triclinic SnNiF8 in P-1 by r2SCAN+rVV10 → V/N 12.1 A^3/atom
Mn6Sn2B in P-62m by DFT-r2SCAN → density ρ 7.16 g/cm3, ΔE vs. competing phases 106 meV atom⁻¹, atomisation energy per atom 3.60 eV per atom, DOS at EF 0.43 per eV per atom
Li3Ga2N3 in P63mc, (0001) surface by DFT-r2SCAN (remark: may be polar) → surface energy 0.86 J/m²
monoclinic TiGa4InSc3ZnO15 in C2 by DFT-r2SCAN → heat of formation -2.70 eV per atom
hexagonal NbNaO2 in P63/mmc by DFT-r2SCAN → modulus of rigidity (G) 112 GPa, Young modulus 273 GPa
BaThSc2Ge2N in P4/nmm by DFT-r2SCAN → magnetization M 0.00 Bohr magnetons per atom
Na5ErMo4O16 in I41/a by DFT-r2SCAN → bulk elastic modulus 57 GPa
orthorhombic In2PbO5 in Cmcm by DFT-r2SCAN → density ρ 7.17 g/cm3, ΔE vs. competing phases 43 meV atom⁻¹, atomisation energy per atom 4.18 eV per atom
rhombohedral UY3Ge3 in R3c by DFT-r2SCAN → density ρ 6.86 g/cm3, atomisation energy per atom 5.03 eV per atom, DOS at EF 0.124 per eV per atom
rhombohedral ordered MgTe0.25Se0.75 in R3m by DFT-HSE06 → calculated minimum vertical gap between the valence and conduction bands 2.46 eV
hexagonal Hf12CsN15 in P-62m by DFT-r2SCAN → V/N 15.1 A^3/atom
hexagonal Mo3Zn2O8 in P63mc by DFT-r2SCAN → magnetization M 0.00 Bohr magnetons per atom
Cu2GaAlO4 in C2/c, N on O's site by the study of a defect (r2SCAN, against HSE06's band edges, with one trapped carrier's self-interaction removed) → defect formation energy for a midgap Fermi level, minimized over the allowed atomic chemical potentials 2.97 eV
FePtGa2 in P21 by DFT-r2SCAN → maximum local magnetic moment 2.55 Bohr magnetons, saturation magnetization 0.46 T, magnitude of the spin polarisation of the Fermi-level density of states 56 %, energy by which FM order is favored over the best competing order 4 meV per magnetic atom
Co3BeAl2 in P-3m1 by DFT-r2SCAN → modulus of rigidity (G) 137 GPa, Young modulus 335 GPa
tetragonal ZrSm2PbO7 (201) in P-4m2 by DFT-r2SCAN (remark: may be polar) → surface energy 1.23 J/m²